Zn3In (space group I4/mmm, #139), at the lattice parameters of Pd3In | WC | mean density of states in a window of roughly ±0.2 eV centred on EF: 0.289 states/eV per atom
ScAgZnAl (space group F-43m, #216), +2% (001) biaxial strain | OFR2 (remark: doubtful: the average over energy may be far from the value at the Fermi level itself, and can even change the other way) | mean density of states in a window of roughly ±0.2 eV centred on EF: 0.307 states/eV per atom
ordered CuScS0.5Te1.5 (space group C2, #5) | MACE-MPA-0 (machine-learned potential) | Hill-averaged shear modulus GH: 25.53 GPa | polycrystalline Young's modulus (Hill): 64.67 GPa | Hill-averaged Poisson ratio: 0.266 | polycrystalline P-wave velocity: 3.803 km s⁻¹ | vt (polycrystal): 2.146 km s⁻¹ | Debye temperature derived from elastic moduli: 247.6 K
MoPtTe4 (space group P-3m1, #164) | DFT (LDA) | formation energy per atom: -0.19 eV per atom
AlSc2Zr (space group P4/mmm, #123) | hybrid DFT (HSE06) (remark: doubtful: it includes the strain energy of another functional's geometry) | formation energy per atom: -0.27 eV per atom
AuCuGa2O4 (space group P-6m2, #187) | DFT (PBEsol) (remark: without LO-TO splitting) | top zone-centre optical mode: 726 cm⁻¹
He (space group Pm-3n, #223) | r2SCAN+D3(BJ)-ATM+SOC (remark: doubtful: the cell may not be fully relaxed) | cell volume per atom: 36.6 Å^3/atom
ε-Ti2N (space group P4_2/mnm, #136), -1% (110) biaxial strain | DFT (PBEsol) (remark: without LO-TO splitting) | top zone-centre optical mode: 681 cm⁻¹